Calculated properties

Formula	System	Functional	Remark	0 K thermochemical threshold energy [eV]
gas-phase dissociative ionization e⁻ + GaCl2(dmp) → GaCl2⁺ + dmp + 2 e⁻	dmp: 3-dimethylaminopropyl	r2SCAN-D4//ωB97X-D3(BJ)	not checked against measurements	12.17
GeClI⁺ formation from gas-phase GeClI2 (e⁻ + GeClI2 → GeClI⁺ + I + 2e⁻)	-	r2SCAN-D4//ωB97X-D3(BJ)	not checked against measurements	10.43
the gas-phase dissociative electron attachment e⁻ + AsHCl2 → AsCl2⁻ + H	-	CCSD(T)//ωB97X-D3(BJ)	not checked against measurements; a ground state's spin is unsure	0.99
the gas-phase dissociative ionization e⁻ + phenol → C6H5O⁺ (SMILES Oc1[c]cccc1) + H + 2 e⁻	-	r2SCAN-D4//ωB97X-D3(BJ)	-	12.92
gas-phase dissociative ionization e⁻ + Cu(acac)(CNMe) → Cu(CNMe) + acac⁺ (rearranged) + 2 e⁻	CNMe: methyl isocyanide, acac: acetylacetonato	PBE0-D3(BJ)//ωB97X-D3(BJ)	not checked against measurements	12.72
gas-phase DI process e⁻ + IrH(CO)3 → 2e⁻ + IrH(CO)2⁺ + CO	-	B2GP-PLYP-D3(BJ)//ωB97X-D3(BJ)	not checked against measurements	10.38
gas-phase DEA channel SbH2(CH=CH2) + e⁻ → SbH2⁻ + C2H3	-	PBE0-D3(BJ)//ωB97X-D3(BJ)	not checked against measurements	1.38
reaction COCl2(g) + e⁻ → ClCO⁻(g, weakly bound fragment complex) + Cl(g)	-	ωB97M-V//ωB97X-D3(BJ)	not checked against measurements	-0.15
the gas-phase ion-pair formation e⁻ + ZnEt(nBu) → ZnEt⁻ + nBu⁺ (rearranged) + e⁻	-	ωB97M-V//ωB97X-D3(BJ)	not checked against measurements	9.05
gas-phase ion-pair formation e⁻ + Sn(OH)(OiPr) → Sn(OH)⁻ + OiPr⁺ (rearranged) + e⁻	-	ωB97M-V//ωB97X-D3(BJ)	not checked against measurements	8.33
gas-phase dissociative electron attachment e⁻ + GaMe2I → GaMe2⁻ + I	-	CCSD(T)//ωB97X-D3(BJ)	not checked against measurements	2.37
reaction BiF5(g) + e⁻ → BiF4(g) + F⁻(g)	-	PBE0-D3(BJ)//ωB97X-D3(BJ)	not checked against measurements	-0.90
gas-phase dissociative electron attachment e⁻ + SnH3(tBu) → SnH3⁻ + tBu	-	CCSD(T)//ωB97X-D3(BJ)	not checked against measurements	0.71
gas-phase dissociative electron attachment e⁻ + IrMe(CO)2 → Ir(CO)2 + CH3⁻	-	CCSD(T)//ωB97X-D3(BJ)	not checked against measurements	2.31
gas-phase dissociative electron attachment e⁻ + Ge(NMe2) → Ge + NMe2⁻	-	r2SCAN-D4//ωB97X-D3(BJ)	not checked against measurements; an atom's spin-orbit lowering may be too small	2.73
gas-phase dissociative ionization e⁻ + Rh(MeCp)(C2H4) → Rh(MeCp) + C2H4⁺ + 2 e⁻	-	PBE0-D3(BJ)//ωB97X-D3(BJ)	not checked against measurements	12.17
dissociative electron capture by gaseous Mo(C4H6)(CO)3 to form the Mo(C4H6)(CO)2⁻ anion and neutral CO	ligand: butadiene	ωB97M-V//ωB97X-D3(BJ)	not checked against measurements	0.40
gas-phase electron-impact dissociative ionization CF3COF + e⁻ → FCO⁺ + CF3 + 2e⁻	parent molecule: trifluoroacetyl fluoride	r2SCAN-D4//ωB97X-D3(BJ)	-	13.06
process As(O)H(g) + e⁻ → AsO(g) + H⁺(g) + 2e⁻	-	r2SCAN-D4//ωB97X-D3(BJ)	not checked against measurements	16.04
gas-phase dissociative ionization e⁻ + Hf(tBu)Cl3 → HfCl3 + tBu⁺ + 2 e⁻	-	r2SCAN-D4//ωB97X-D3(BJ)	not checked against measurements	9.51
gas-phase dissociative ionization e⁻ + BMe2(OMe) → BMe(OMe) + CH3⁺ + 2 e⁻	-	r2SCAN-D4//ωB97X-D3(BJ)	not checked against measurements	14.18
electron-impact ion-pair formation from gas-phase Co(CO)2(NO)(NH3) producing Co(CO)2(NO)⁻ and NH3⁺	-	B2GP-PLYP-D3(BJ)//ωB97X-D3(BJ)	not checked against measurements	9.42
S⁺ + Be + 2e⁻ channel in the electron ionization of gas-phase BeS	-	CCSD(T)//ωB97X-D3(BJ)	not checked against measurements	13.42
the gas-phase ion-pair formation e⁻ + GeBrI2 → GeBrI⁺ + I⁻ + e⁻	-	B2GP-PLYP-D3(BJ)//ωB97X-D3(BJ)	not checked against measurements	7.30
the gas-phase dissociative electron attachment e⁻ + PH2(NHtBu) → PH(NHtBu)⁻ + H	-	r2SCAN-D4//ωB97X-D3(BJ)	not checked against measurements	2.43
the gas-phase dissociative ionization e⁻ + CdH2 → CdH + H⁺ + 2 e⁻	-	ωB97M-V//ωB97X-D3(BJ)	not checked against measurements	16.57
the gas-phase dissociative electron attachment e⁻ + CF3COOH → CF2C(O)OH + F⁻	parent molecule: trifluoroacetic acid	B2GP-PLYP-D3(BJ)//ωB97X-D3(BJ)	not checked against measurements	1.60
the gas-phase dissociative ionization e⁻ + In(NMe2) → In + NMe2⁺ + 2 e⁻	-	PBE0-D3(BJ)//ωB97X-D3(BJ)	not checked against measurements; a ground state's spin is unsure; the ion is taken intact, though it has a lower isomer	11.04
gas-phase dissociative ionization e⁻ + RhCp(CO) → Rh(CO) + Cp⁺ + 2 e⁻	-	B2GP-PLYP-D3(BJ)//ωB97X-D3(BJ)	not checked against measurements; a ground state's spin is unsure	11.36
the gas-phase ion-pair formation e⁻ + AlH(OiPr) → Al(OiPr)⁺ + H⁻ + e⁻	-	B2GP-PLYP-D3(BJ)//ωB97X-D3(BJ)	not checked against measurements	9.35
the gas-phase dissociative ionization e⁻ + AlH(PH3) → AlH⁺ + PH3 + 2 e⁻	-	r2SCAN-D4//ωB97X-D3(BJ)	not checked against measurements	8.38
gas-phase ion-pair formation e⁻ + ZnMe2(SMe2) → ZnMe(SMe2)⁺ + CH3⁻ + e⁻	-	B2GP-PLYP-D3(BJ)//ωB97X-D3(BJ)	not checked against measurements	8.07